Computed values

Q: What does DFT-PBE give for the (0001) surface of Th10Sn7 [P-31m]?
A: The surface energy σ is 1.0 J/m².